Simulation summary

Co8 Nb1 Ta2 W1 [P3m1, No. 156], neutral vacant tantalum site (Va_Ta) (next to 12 Co, 3 Ta and 1 W), calculated in a cell of 36 atoms
functional: r2SCAN meta-GGA
average outward displacement of the defect's nearest neighbors: -0.048 Å
displacement d_max of the most displaced host atom: 0.204 Å

(100) Ca1 Fe1 Mn1 Si2 surface [I-4m2, No. 119], 3.8-Å-thick slab
functional: HISS
remark: doubtful
vacuum work function: 3.45 eV